Computed values

compound; case; theory; remark; result
cubic Dy2O3; Pt substitutional on Dy, Wyckoff 24d, CN = 6 (O), d_avg = 2.28 Å; DD-RSH-CAM; -; "Pt–O nearest-neighbour bond length for charge 0 2.02 Å; Pt dopant offset from the lattice site at q = 0 0.15 Å; Pt–O nearest-neighbour bond length for charge -1 1.98 Å; Pt dopant offset from the lattice site at q = -1 0.82 Å; Pt–O nearest-neighbour bond length for charge -3 2.00 Å; Pt dopant offset from the lattice site at q = -3 1.31 Å"
hafnon (HfSiO4); Pt at the Si position (Pt_Si); r2SCAN; this charge state isn't settled; "Pt–O nearest-neighbour bond length for charge +2 1.81 Å; Pt dopant offset from the lattice site at q = +2 0.30 Å"